clean Mo(110) surface, reaction [C8H17S]* + MoCl5 → Cl* + [C8H17S]MoCl4* at a full inhibitor layer of 1-octanethiol (bound by OctSH → C8H17S* + ½ H2; 5.9 per nm²), less one molecule per cell,, 1.54 nm² cell by optB88-vdW//r2SCAN+rVV10 (remark: not checked against measurements; the reference layer relaxed to a lower form; the top may be a constrained point on the way into the layer) → transition-state level, with the zero of energy at the separated reactants -0.32 eV
clean Ru(0001) surface, reaction HfCp(NMe2)3 → Hf(C5H5)(NMe2)2* + NMe2* (HfCp(NMe2)3 = (cyclopentadienyl)tris(dimethylamido)hafnium) at a full inhibitor layer of butanal (bound by butanal → C4H7O* + ½ H2; 3.8 per nm²), 1.57 nm² cell by r2SCAN+rVV10 (remark: not checked against measurements; an unconfirmed saddle) → transition-state level, with the zero of energy at the separated reactants 1.62 eV, ΔE‡ (from the adsorbed state) 2.39 eV, TS energy on the inhibited surface relative to that on the uninhibited surface, each at its best site 4.11 eV
a-SiO2 with an OH site density of 4.1 sites/nm², reaction O-[C4H12NSi]* + Hf(MeCp)2Me2 → O-Hf(MeCp)2Me* + [C4H12NSi]Me (Hf(MeCp)2Me2 = dimethylbis(methylcyclopentadienyl)hafnium) at a full inhibitor layer of bis(dimethylamino)dimethylsilane (bound by SiMe2(NMe2)2 + H* → SiC4H12N* + C2H7N; 2.1 per nm²), 1.45 nm² cell by ωB97M-V//r2SCAN+rVV10 (remark: not checked against measurements; a higher saddle may lie on the way; from a constrained structure, not a true saddle; one patch of a glass that a learned potential made; the slab has a lower form) → transition-state level, with the zero of energy at the separated reactants 1.75 eV, ΔE‡ (from the adsorbed state) 2.76 eV
amorphous Al2O3 with 7.2 OH per nm², reaction [C4H10O3P]* + Mo(cht)(CO)3 → [C4H10O3P]Mo(cht)(CO)2* + CO (Mo(cht)(CO)3 = tricarbonyl(cycloheptatriene)molybdenum) at a full inhibitor layer of butylphosphonic acid (bound by BuPO3H2 + OH* → PC4H10O3* + H2O; 5.4 per nm²), less one molecule per cell,, 1.11 nm² cell by rev-vdW-DF2//r2SCAN+rVV10 (remark: not checked against measurements; an unconfirmed saddle; one patch of a glass that a learned potential made; the reference layer relaxed to a lower form; the slab has a lower form) → transition-state level, with the zero of energy at the separated reactants 1.66 eV, ΔE‡ (from the adsorbed state) 2.34 eV
beta-Si3N4 (0001) with 6.0 OH and 6.0 NH groups per nm², reaction MoF6 → MoF5* + F* (opening one of the surface's Si-N bonds), 1.50 nm² cell by rev-vdW-DF2//r2SCAN+rVV10 (remark: r2SCAN+rVV10 missed its lab check on barriers; a lower path may exist; other bonds change too; the slab has a lower form) → transition-state level, with the zero of energy at the separated reactants 2.29 eV
amorphous InGaZnO4 with 6.9 OH per nm², reaction O-H* + Ru(tmm)(CO)3 → O-Ru(CO)3(tmm·H)* (Ru(tmm)(CO)3 = tricarbonyl(trimethylenemethane)ruthenium) at a full inhibitor layer of (dimethylamino)trimethylsilane (bound by SiMe3(NMe2) + H* → SiC3H9* + C2H7N; 3.4 per nm²), less one molecule per cell,, 1.16 nm² cell by HSE06-D3(BJ)//r2SCAN+rVV10 (remark: not checked against measurements; from a constrained structure, not a true saddle; one patch of a glass that a learned potential made; the slab has a lower form; the true top may be higher) → transition-state level, with the zero of energy at the separated reactants 1.39 eV, ΔE‡ (from the adsorbed state) 2.00 eV, TS energy on the inhibited surface relative to that on the uninhibited surface, each at its best site 1.05 eV
bare Co(0001), reaction CoCp2 → Co(C5H5)* + C5H5* (CoCp2 = bis(cyclopentadienyl)cobalt) at a full inhibitor layer of aniline (bound by aniline → C6H6N* + ½ H2; 2.0 per nm²), 1.47 nm² cell by optB88-vdW//r2SCAN+rVV10 (remark: not checked against measurements; a surface atom is drawn up, over an unknown barrier; from a constrained structure, not a true saddle; the true top may be higher) → transition-state level, with the zero of energy at the separated reactants 1.72 eV, TS energy on the inhibited surface relative to that on the uninhibited surface, each at its best site 2.55 eV
amorphous phase of Si2N2O, reaction Si-O + H2 → Si-H + H-O of one molecule with one Si-O bond, at one 1.6 Å bond picked as typical, with the attacked Si bonded to 3 O and 1 N, and the leaving O to 2 Si at an angle of 145° to the bond by r2SCAN on r2SCAN+rVV10 geometries (remark: barely checked against measurements; a learned potential made the glass; other bonds change too; probably about 0.2 eV too low, to judge by coupled cluster on molecules; the attacked bond doesn't fully break) → relative TS energy ΔETS (w.r.t. the gas-phase reactant and guest-free glass) 3.05 eV, activation energy relative to the molecule's lowest-energy state next to the bond 2.99 eV